Computed values

an N(Si)2 dangling-bond defect near the Si(001)/Si3N4 interface (3.0 Å into the amorphous Si3N4 from interface 1, total charge 0, reaction: N• + H2 → N-H + H) was studied in HSE06 (remark: one path at one site in one model; the released atom ends up bonded, not free; an end point may not be fully relaxed; more than one step, with one saddle converged; the path dips below its end; not checked against measurements), where its reverse barrier equals 1.21 eV.

Within HISS, a regular Al-O bond near the interface of Al2O3 on As-terminated In0.5Ga0.5As(001) (1.0 Å into the amorphous Al2O3 from interface 1, the upper As-terminated (001) face of In0.5Ga0.5As against Al2O3, total charge 0, reaction: Al-O + H2O → Al-OH + H-O) (remark: one path at one site in one model; the bonds that change differ from those named; not checked against measurements) is found to have a reverse barrier of 2.90 eV.

Within HSE06-D3(BJ)//r2SCAN+rVV10, the reaction O-H* + SiH3(NiPr2) → O-SiH3* + HNiPr2 (first ligand exchange) on amorphous InGaZnO4 with 6.9 OH/nm² (1.16 nm² cell) (remark: r2SCAN+rVV10 missed its lab check on barriers; a higher saddle may lie on the way; one patch of a glass that a learned potential made; the by-product is still bonded) is found to have a reverse barrier (from the adsorbed products) of 0.91 eV.

Within HSE06-D3(BJ)//r2SCAN+rVV10, the etch step (*Ge)SiCl3 → *GeCl + SiCl2(g) (SiCl2 leaving; once the site has reacted with 2 HCl) on (2×1) Si0.5Ge0.5(100) with one chlorine atom chemisorbed on each atom of the surface dimers (at the Si that starts bonded to Cl at 2.03, Cl at 2.03, Cl at 2.04 and Ge at 2.43 Å, whose 2.03 Å bond breaks, whose 2.43 Å bond breaks, 1.22 nm² cell) (remark: r2SCAN+rVV10 missed its lab check on barriers; includes the strain of a crowded layer; may include the relief of strain in an etched pit; one random arrangement of the alloy) is found to have a reverse barrier (from the adsorbed products) of 0.54 eV.

regular In-O bonding site near the all-amorphous interface of Al2O3 on InGaZnO4 (2.0 Å into the amorphous InGaZnO4 from interface 1, total charge 0, reaction: In-O + NH3 → In-NH2 + H-O) was studied in r2SCAN+rVV10 (remark: one path at one site in one model; the bonds that change differ from those named; an end point may not be fully relaxed; more than one step, with one saddle converged; the path dips below its end; not checked against measurements), where its reverse barrier equals 0.63 eV.

Within HISS, oxygen vacancy near the a-SiO2/a-InGaZnO4 interface (model 2) (0.5 Å into the amorphous InGaZnO4 from interface 2, total charge +2, reaction: H in the O vacancy + H on a nearby anion → the vacancy + H2) (remark: one path at one site in one model; an end point may not be fully relaxed; more than one step, with one saddle converged; the path dips below its end; not checked against measurements) is found to have a reverse barrier of 2.52 eV.

Within HSE06, three-coordinated Si defect (2 × Si, 1 × O neighbors) near the interface of Si(001) with a SiO2/HfO2 stack, SiO2 next to the Si (0.5 Å into the Si from interface 4, the lower (001) face of Si against SiO2, total charge 0, reaction: Si-H + H2S → Si-SH + H2) (remark: one path at one site in one model; the products have a lower arrangement; not checked against measurements) is found to have a reverse barrier of 1.14 eV and a reaction energy (final less initial state) of 0.53 eV.

oxygen vacancy near the a-HfO2/a-SiO2 interface (2.7 Å into the amorphous HfO2 from interface 1, total charge 0, reaction: the O vacancy + H2 → 2 H on its cations) was studied in HSE06 (remark: one path at one site in one model; an end point may not be fully relaxed; more than one step, with one saddle converged; the path dips below its end; not checked against measurements), where its reverse barrier equals 2.75 eV.

Within rev-vdW-DF2//r2SCAN+rVV10, the etch step *NbF3 + *F → NbF4(g) (the Nb is an adatom, and takes F from the terrace) on F-covered Nb(110) (3.3 F atoms per nm² on the terrace) (1.23 nm² cell) (remark: not checked against measurements; a higher saddle may lie on the way; the product is barely a minimum) is found to have a reverse barrier (from the adsorbed products) of 0.00 eV.

regular Ga-O bonding site near the all-amorphous interface of HfO2 on InGa3Zn2O8 (2.2 Å into the amorphous InGa3Zn2O8 from interface 1, total charge 0, reaction: Ga-O + NH3 → Ga-NH2 + H-O) was studied in HSE06 (remark: one path at one site in one model; an end point may not be fully relaxed; the end is hardly a minimum; more than one step, with one saddle converged; the products have a lower arrangement; not checked against measurements), where its reverse barrier equals 0.01 eV.

Within HSE06-D3(BJ)//r2SCAN+rVV10, the ligand transfer F* + BCl3 → Cl* + BFCl2, which hands Cl to a top Sc atom (originally bonded to 5 F) on ScF3(100), fivefold site (1.62 nm² cell) (remark: r2SCAN+rVV10 missed its lab check on barriers; a higher saddle may lie on the way; a lower path may exist; the saddle covers only part of the step) is found to have a reverse barrier (from the adsorbed products) of 0.85 eV.

The ligand transfer F* + BCl3 → Cl* + BFCl2, which hands Cl to the added Al atom (originally bonded to 5 F; already with 2 Cl in place of as many F) on α-AlF3(01-12) carrying one AlF3 adspecies (1.92 nm² cell) was studied in r2SCAN+rVV10 (remark: this method missed its lab check on barriers; a higher saddle may lie on the way; other bonds change too; the barrier may be largely the molecule's release from another site), where its reverse barrier (from the adsorbed products) equals 0.43 eV.

Within r2SCAN, an N vacancy near the interface of Si3N4 deposited on the polar faces of Al0.25Ga0.75N (1.4 Å into the Al0.25Ga0.75N from interface 1, the metal face, (0001), of Al0.25Ga0.75N against Si3N4, total charge +2, reaction: H in the N vacancy → the vacancy + H on a nearby anion) (remark: one path at one site in one model; the products have a lower arrangement; not checked against measurements) is found to have a reverse barrier of 1.12 eV and a reaction energy (final less initial state) of 1.13 eV.

The reaction SnH4(g) + H* → SnH3* + H2(g) (exchange with a surface group; the two bonds swap partners) at a surface Ge atom on H-covered Ge(111) (1.25 nm² cell) was studied in rev-vdW-DF2//r2SCAN+rVV10 (remark: not checked against measurements; other bonds change too; the product isn't quite the equation's), where its reverse barrier (from the adsorbed products) equals 1.11 eV.

oxygen vacancy near the a-ZrO2/a-SiO2 interface (5.6 Å into the amorphous ZrO2 from interface 1, total charge +1, reaction: H in the O vacancy → the vacancy + H on a nearby anion) was studied in r2SCAN (remark: one path at one site in one model; the products have a lower arrangement; not checked against measurements), where its reverse barrier equals 0.10 eV and its reaction energy (final less initial state) equals 2.51 eV.

Within rev-vdW-DF2//r2SCAN+rVV10, the etch step (*NH)3SiF + HCl(g) → (*NH)2SiClF + *NH2 (HCl breaking the Si-N back bond; NH in place of three of the site's O neighbours) on hydroxylated (101) surface of α-cristobalite SiO2 with 4.9 single silanol groups nm⁻² (1.63 nm² cell) (remark: r2SCAN+rVV10 missed its lab check on barriers; a higher saddle may lie on the way; the saddle covers only a later part of the step; the saddle covers only part of the step) is found to have a reverse barrier (from an intermediate) of 0.19 eV.